Computed values

AlNiSr2 (space group R3m, #160) by PBEsol -> bulk elastic modulus 24 GPa
ordered Hg0.5Zn0.5GeTe2 (space group C2/m, #12) by r2SCAN+rVV10 (remark: doubtful: it includes the strain energy of another functional's geometry) -> E_form -0.1 eV per atom
Cd2HgZnTe4 (space group P3m1) by HSE06 (remark: without LO-TO splitting) -> top zone-centre optical mode 177 cm^-1
BaMgHg2Al2 (space group P-3m1) by r²SCAN (remark: without LO-TO splitting) -> top zone-centre optical mode 251 cm^-1
In2CdSiO6 (space group R3, #146) by EV93 -> average electronic part of the relative permittivity 4.277, static refractive index n(0) averaged over directions 2.068, linear birefringence (e-ray index minus o-ray index) -0.054
TlKTe2 (space group I4/mcm, #140) by PET-OMAD-S+D3(BJ) (machine-learned potential) -> bulk elastic modulus 24 GPa
H5NBr2 (space group Imm2, #44) by GLLB-SC (remark: doubtful) -> direction-averaged hole mass mh (harmonic mean) 1.214 m_e
Mg2GeO4 (space group Cmc21, #36) by LDA (remark: doubtful: it includes the strain energy of another functional's geometry) -> E_form -2.7 eV per atom
K3SbSe3 (space group R3m, #160) by PBEsol -> calculated direct band gap 1.774 eV
PtTiS2Se2 (space group P-3m1, #164) by BEEF-vdW (remark: doubtful: it relaxed to a cell whose proportions differ from the given one's by over 8%) -> bulk elastic modulus 24 GPa
Na2SiS3 (space group Cmc21, #36) by LDA -> cell volume per atom 23 Å³ per atom
MoSi (space group P213, #198) by TPSS -> density of electronic states g(E) within roughly 0.2 eV on either side of the Fermi level 0.670 states/eV per atom
SnTi (space group P63/mmc, #194), with the lattice vectors of TiGe by HISS (remark: without LO-TO splitting) -> top zone-centre optical mode 380 cm^-1
FeZr2 (space group Cmcm, #63) by PBEsol -> density of electronic states g(E) within roughly 0.2 eV on either side of the Fermi level 0.862 states/eV per atom, spin polarization near the Fermi level 6.86 %, maximum local spin moment 0.218 μB
NiCu2Ir2 (space group C2/m, #12) by HSE06 -> net magnetization 0.2 Bohr magnetons per atom
As2SSe2 (space group R-3m, #166), under biaxial strain of -0.75% in the (0001) plane by LDA -> calculated direct band gap 0.332 eV